Ti3Cu4 in I4/mmm, +1% biaxial strain in the (001) plane / r²SCAN / lattice strain perpendicular to the (001) planes: -0.953 %
LiLa$_2$AuO$_2$Se$_2$ in P$\bar{4}$m2, +1.6% biaxial strain in the (001) plane / r²SCAN / lattice strain perpendicular to the (001) planes: -1.833 %
Al2AsSb in P-4m2, +2.4% biaxial strain in the (001) plane / r²SCAN / lattice strain perpendicular to the (001) planes: -2.313 %
CdY$_2$Ag in P4/mmm, -1.2% biaxial strain in the (001) plane / r²SCAN / lattice strain perpendicular to the (001) planes: 1.906 %
Mg$_3$BN$_3$ in P4/mmm, +3% biaxial strain in the (001) plane / HSE06 / lattice strain perpendicular to the (001) planes: -1.071 %
Ti2Rh in I4/mmm, -1.2% biaxial strain in the (001) plane / r²SCAN / lattice strain perpendicular to the (001) planes: 1.203 %
BeCN$_2$ in I$\bar{4}$m2, +4.5% biaxial strain in the (001) plane / r²SCAN / lattice strain perpendicular to the (001) planes: -1.641 %
HfZrSi$_2$O$_8$ in I$\bar{4}$, -1.2% biaxial strain in the (001) plane / r²SCAN / lattice strain perpendicular to the (001) planes: 1.135 %
Mg$_5$S$_4$Te in I$\bar{4}$m2, +1% biaxial strain in the (001) plane / r²SCAN / lattice strain perpendicular to the (001) planes: -1.555 %
CaCo$_2$SiSb in I4mm, +1.2% biaxial strain in the (001) plane / r²SCAN / lattice strain perpendicular to the (001) planes: -1.294 %
Be$_2$ZnHgS$_4$ in P$\bar{4}$2m, -0.5% biaxial strain in the (001) plane / r²SCAN / lattice strain perpendicular to the (001) planes: 0.516 %
CsRbCd2P2 in P4mm, +0.8% biaxial strain in the (001) plane / HSE06 / lattice strain perpendicular to the (001) planes: -0.794 %
Cs$_4$TlBr$_5$ in I4, +0.5% biaxial strain in the (001) plane / r²SCAN / lattice strain perpendicular to the (001) planes: -0.137 %
ZnIn$_2$Se$_4$ in P$\bar{4}$2m, -1% biaxial strain in the (001) plane / HSE06 / lattice strain perpendicular to the (001) planes: 1.064 %
KCuCl$_2$ in I$\bar{4}$2d, +1.5% biaxial strain in the (001) plane / r²SCAN / lattice strain perpendicular to the (001) planes: -2.083 %
chalcopyrite CuInS2 in I-42d, +1% biaxial strain in the (001) plane / HSE06 / lattice strain perpendicular to the (001) planes: -1.244 %
SrNi2Si2 in I4/mmm, -2.4% biaxial strain in the (001) plane / r²SCAN / lattice strain perpendicular to the (001) planes: 3.179 %
AgCu$_2$I$_4$ in P$\bar{4}$2m, -2.4% biaxial strain in the (001) plane / r²SCAN / lattice strain perpendicular to the (001) planes: 3.577 %
Cd$_2$OTe in I$\bar{4}$2d, -1.5% biaxial strain in the (001) plane / r²SCAN / lattice strain perpendicular to the (001) planes: 2.291 %
Mg$_5$SSe$_4$ in I4/mmm, +0.75% biaxial strain in the (001) plane / r²SCAN / lattice strain perpendicular to the (001) planes: -0.440 %
alpha-YC$_2$, +2% biaxial strain in the (001) plane / r²SCAN / lattice strain perpendicular to the (001) planes: -0.207 %
In$_5$P$_4$Sb in I$\bar{4}$m2, -1% biaxial strain in the (001) plane / r²SCAN / lattice strain perpendicular to the (001) planes: 1.084 %
SnO in Pmn2$_1$, +2% biaxial strain in the (001) plane / r2SCAN+rVV10 / lattice strain perpendicular to the (001) planes: -2.943 %
MgCdPt$_2$In$_2$ in P$\bar{4}$m2, -1% biaxial strain in the (001) plane / r²SCAN / lattice strain perpendicular to the (001) planes: 1.252 %
In$_2$GaAlN$_4$ in P$\bar{4}$2m, -3% biaxial strain in the (001) plane / r²SCAN / lattice strain perpendicular to the (001) planes: 3.346 %
CaAgZnSi$_2$ in I$\bar{4}$m2, +3% biaxial strain in the (001) plane / r²SCAN / lattice strain perpendicular to the (001) planes: -1.731 %
Sr$_3$PbSe$_4$ in P4/mmm, +1% biaxial strain in the (001) plane / r²SCAN / lattice strain perpendicular to the (001) planes: -0.283 %
Ga$_2$AsSb in P$\bar{4}$m2, +2.25% biaxial strain in the (001) plane / r²SCAN / lattice strain perpendicular to the (001) planes: -2.006 %
BaFe$_2$C$_2$ in I4/mmm, +1.5% biaxial strain in the (001) plane / r²SCAN / lattice strain perpendicular to the (001) planes: -1.023 %
MgHgTe$_2$ in P$\bar{4}$m2, -1% biaxial strain in the (001) plane / HSE06 / lattice strain perpendicular to the (001) planes: 1.325 %
Na$_2$CsNbO$_4$ in I$\bar{4}$2m, -2% biaxial strain in the (001) plane / r²SCAN / lattice strain perpendicular to the (001) planes: 2.200 %
La2Zn2AsSbO2 in P4mm, +0.8% biaxial strain in the (001) plane / HSE06 / lattice strain perpendicular to the (001) planes: -0.710 %